First-principles data

Compound, Symmetry, Method, Incompressibility [GPa]
hexagonal AuIr2Lu3Mg3, P-62m, PET-MAD-S 1.6 (machine-learned potential), 94
orthorhombic W3Nb, Immm, PET-OMAD-S (machine-learned potential), 257
orthorhombic TiZr5BSb2, Amm2, PET-OMat-S (machine-learned potential), 115
HfZrAsP, P-3m1, GGA-PBEsol, 143
tetragonal NiRhYB2C, I-4m2, MACE-MPA-0 (machine-learned potential), 178
LaY2PS2, P1, PET-MAD-S 1.6 (machine-learned potential), 78
orthorhombic GaBiO3, Pnma, SevenNet-0 (machine-learned potential), 157
tetragonal ordered Hf0.5Ti1.5P, I4mm, SevenNet-0 (machine-learned potential), 149